Zr-Ru-Cu compound Zr3RuCu2 in P4/mmm | r²SCAN | Cu local moment: 0.07 μ_B
Rb2UI4Cl2 in C2/m | r2SCAN+U | U local moment: 1.90 μ_B | Cl local moment: -0.04 μ_B
Ca-Ni-Al compound Ca2Ni15Al2 in R-3m | r²SCAN | Ca local moment: -0.04 μ_B | Al local moment: -0.03 μ_B
Ca2CuRuO6 in C2 | r²SCAN | Cu local moment: -0.88 μ_B | Ru local moment: 1.34 μ_B
tantalum chromium phosphide TaCrP in Pnma | r²SCAN | Ta local moment: -0.05 μ_B | Cr local moment: 1.69 μ_B
Nb-V-Fe compound NbVFe in Imma | r²SCAN | Nb local moment: 0.11 μ_B | V local moment: -0.50 μ_B | Fe local moment: 2.12 μ_B
rubidium lead cerium chloride RbPb2CeCl8 in P2/m | r2SCAN+U | Ce local moment: 0.99 μ_B
Mn2Ni3IrGa2 in P-4m2 | r²SCAN | Mn local moment: 3.66 μ_B | Ir local moment: 0.38 μ_B